## Ba$_{3}$As$_{2}$ in I$\bar{4}$2d, #122
r2SCAN+rVV10 shifted to the HSE06 gap results
n$_{o}$(589 nm): 3.61
refractive index at 589 nm for light polarized along c: 3.64

## Pb$_{5}$P$_{3}$O$_{12}$Br in P6$_{3}$/m, #176
r2SCAN shifted to the HSE06 gap with spin–orbit coupling results
n$_{o}$(589 nm): 2.13
refractive index at 589 nm for light polarized along c: 2.14

## C11H11ClN2O in P21
r2SCAN+rVV10 shifted to the HSE06 gap results
RI at 589 nm (along b): 1.59
index of refraction at 39° to the a-axis for a wavelength of 589 nm: 1.87
refractive index at 33° from [001] at a wavelength of 589 nm: 2.20

## KPb2InBr6 in R3
r2SCAN shifted to the HSE06 gap with spin–orbit coupling results
n$_{o}$(589 nm): 2.39
refractive index at 589 nm for light polarized along c: 2.31